Computed values

According to DFT (r2SCAN), LiOsO3 in R-3c has an E_form of -1.51 eV atom⁻¹.

According to DFT (PBE), Li9CuO2(O2)4 in C2/m has a theoretical density of 2.78 g/cc, an energy relative to competing phases of 43 meV/atom, an E_coh of 3.78 eV atom⁻¹ and a density of states at the Fermi energy of 0.21 per eV per atom.

According to r2SCAN+rVV10, La3Au3Sb4 in I-43d has a net magnetization of 0.00 μB/atom.

According to r2SCAN+U, K2Ni3O2(AsO4)2 in R-3m has an atomic volume of 15.6 Å3/atom.

At the hybrid DFT (HSE06) level, Rb2PtBr6 in P6_3mc shows a calculated E_gap of 2.48 eV.

According to r2SCAN+U, NaMnAsO4 in Imma has an E_form of -1.84 eV atom⁻¹.

At the r2SCAN+rVV10 level, PbGeTe3 in P-31m shows an atomic volume of 32.7 Å3/atom.

According to DFT (r2SCAN), Y2NiAu in Amm2 (no spin) has an E_form of -0.64 eV atom⁻¹.

According to r2SCANh, LuTaO4 in P4/nbm has a net magnetization of 0.00 μB/atom.

At the DFT (r2SCAN) level, PbZn3Ga2O8 in C2/m shows a modulus of rigidity of 69 GPa and a modulus of elasticity of 183 GPa.

According to r2SCAN+U, YCr(BO3)2 in R-3 (remark: the magnetic order is undecided) has a highest magnetic moment on any atom of 2.48 μ_B, a net magnetization of 0.34 T and a ferromagnetic stabilization energy relative to the lowest competing magnetic order of 0.0 meV per magnetic atom.

According to hybrid DFT (HSE06), Ra2HgBr6 in Fm-3m has a calculated direct band gap of 2.70 eV.

In the lab, BaZn2Sn2 (P4/nmm) shows a density of 6.63 g/cm³ (CaBe2Ge2 type, measured density). At the DFT (PBE) level, BaZn2Sn2 in P4/nmm shows a theoretical density of 6.38 g/cc, an energy relative to competing phases of -32 meV/atom, an E_coh of 2.51 eV atom⁻¹ and a density of states at the Fermi energy of 0.29 per eV per atom.

At the r2SCAN+D4 level, (PCl3)(BrCl) in Cm shows a theoretical density of 2.34 g/cc.

According to DFT (r2SCAN), Tm2O2Se in P-3m1 has an atomic volume of 16.4 Å3/atom.

According to DFT (PBEsol), ilmenite-type TiSnO3 in R-3 has a net magnetization of 0.00 μB/atom.